TaWS$_2$Se$_2$ in Pm was studied in PBEsol, where its D(E) averaged from about 0.2 eV below to about 0.2 eV above E$_F$ equals 0.456 states/eV per atom.
Within r2SCAN, the (11$\bar{2}$0) facet of PdTeSe in P3m1 (thickness t = 7.8 Å) is found to have a D(E) averaged from about 0.2 eV below to about 0.2 eV above E$_F$ of 0.474 states/eV per atom.
The (100) facet of SrCuNiAs$_2$ in I$\bar{4}$m2 (thickness t = 6.2 Å) was studied in PBEsol, where its D(E) averaged from about 0.2 eV below to about 0.2 eV above E$_F$ equals 0.571 states/eV per atom.
Within PBEsol, the (110) facet of SrHf$_5$ in P2/m (thickness t = 11.1 Å) is found to have a D(E) averaged from about 0.2 eV below to about 0.2 eV above E$_F$ of 1.294 states/eV per atom.